Sc3Mg [Pm-3m] by r2SCAN meta-GGA -> net spin moment 0.57 μB/atom
SrPb2F6 [I4/mmm] by r2SCAN meta-GGA -> net spin moment 0.00 μB/atom
DyCu4In [F-43m] by r2SCAN meta-GGA (remark: 4f moments left out) -> net spin moment 0.00 μB/atom
Tl3BrCl2 [P-3m1] by r2SCAN meta-GGA -> net spin moment 0.00 μB/atom
ZrOsAs [P-62m] by r2SCAN meta-GGA -> net spin moment 0.00 μB/atom
Sr2MgWO6 [Fm-3m] by r2SCAN meta-GGA -> net spin moment 0.00 μB/atom
Ca2PdSiC6 [P-6m2] by r2SCAN meta-GGA -> net spin moment 0.00 μB/atom
KAgBr2 [P4/mmm] by r2SCAN meta-GGA -> net spin moment 0.00 μB/atom
Li5VO2F4 [P-3m1] by HSE06 hybrid DFT -> net spin moment 0.00 μB/atom
LiBaSb [Pnma] by r2SCAN+rVV10 -> net spin moment 0.00 μB/atom
CuAuS [Cmcm] by r2SCAN meta-GGA -> net spin moment 0.00 μB/atom
CrI3 [P63/mcm] by r2SCAN+rVV10 -> net spin moment 0.00 μB/atom; vs experiment: CrI3 (BiI3 type, R-3): saturation moment per atom 0.775 μB
Na2SO4·H2O [Pmn21] by DFT (PBEsol) -> net spin moment 0.00 μB/atom
ZrCl2 [P63/mmc] by HSE06+D3 -> net spin moment 0.00 μB/atom
NaSnP [R3m] by HSE06+D3 -> net spin moment 0.00 μB/atom
KBe(CO3)F [P3] by r2SCAN meta-GGA -> net spin moment 0.00 μB/atom